Co substituting for Hg in HgO in P3221 (16.7% Co) was studied in PBEsol+SOC, where its net spin magnetic moment per cell equals 3.025 Bohr magnetons, its maximum site-projected spin moment equals 2.497 Bohr magnetons and its maximum on-site orbital magnetic moment (absolute value) equals 0.129 Bohr magnetons.

Within r2SCAN, RhNi3Pt in Cm is found to have a Ni–neighbour distance averaged over the 12 closest atoms of 2.593 Å and a Pt–neighbour distance averaged over the 12 closest atoms of 2.607 Å.

Neutral V_{As} in Ti2NAs in #194 (32-atom host supercell) was studied in r2SCAN, where its average DOS within approximately ±0.4 eV of the Fermi level equals 0.426 states/eV per atom.

The (100) facet of Ag2InGaTe4 in #121 (12.5 Å slab) was studied in HSE06, where its surface energy per unit area equals 0.45 J/m^2.

Within PBEsol, the (010) facet of Ba2Al in #12 (4.5 Å slab) is found to have a surface energy per unit area of 0.48 J/m^2.

Within PBEsol, CdZn4Se4Te in #160 is found to have an elastic modulus C44 of 19.33 GPa, a Hill-averaged Poisson ratio of 0.324, a longitudinal sound speed in the polycrystalline material of 3.978 km s⁻¹, a vt (polycrystal) of 2.030 km s⁻¹ and a θD^el of 233.2 K.

Au_{Cr} in A15 Cr3Ge (1 out of 24) was studied in LDA (remark: doubtful: it includes the strain energy of another functional's geometry), where its energy of substitution equals 2.70 eV.

Al_{Fe} (site 2 of 3) in FeGa in #166 (1 out of 13) was studied in r2SCAN, where its average DOS within approximately ±0.4 eV of the Fermi level equals 0.426 states/eV per atom, its spin polarization around the Fermi energy equals -58.00 %, its net spin magnetic moment per cell equals 25.85 Bohr magnetons and its maximum site-projected spin moment equals 2.608 Bohr magnetons.

Within r2SCAN, Mg_{Ag} in Pd5AgSi in #123 (1 out of 4) is found to have a lattice parameter a of 3.958 Å, a unit cell dimension c of 6.866 Å, an average nearest-neighbor distance at the 12-coordinate dopant site of 2.817 Å and a change in cell volume per atom of -0.168 %.

CoNiGe2 in #31 was studied in r2SCAN, where its formation energy from the elements equals -0.20 eV per atom.

Within HSE12s, a (100) film of TiAu (about 14 Å thick, with Pt for the outermost Au) is found to have an average DOS within approximately ±0.2 eV of the Fermi level of 0.549 states/eV per atom, a spin polarization around the Fermi energy of 18.93 % and a maximum site-projected spin moment of 1.358 Bohr magnetons.

A neutral H interstitial in MgCd2HgS4 in Pm (32-atom cell) was studied in PBEsol, where its calculated largest eigenvalue gap in the neighborhood of the Fermi level equals 1.038 eV and its calculated HOMO-LUMO energy gap ΔEHL equals 0.000 eV.

Within PBEsol, TiZrNiSi3 in #6 is found to have a V/N of 14.8 Å^3/atom.

A (001) film of KNaZnSe2 (about 8 Å thick (on the ordered crystal's own axes), with S for the outermost Se) was studied in PBEsol, where its electron affinity equals 2.54 eV.

Within r²SCAN+rVV10, Cu_{Ni} (next to 8 Ni and 5 Si) in IrNi3Si2 in #26 (1 out of 12) is found to have an average DOS within approximately ±0.4 eV of the Fermi level of 0.263 states/eV per atom.

Within r2SCAN, Hf substituting for Bi in rhombohedral BiFeO3 in R3c (1 in 6) is found to have an energy of substitution of -5.55 eV.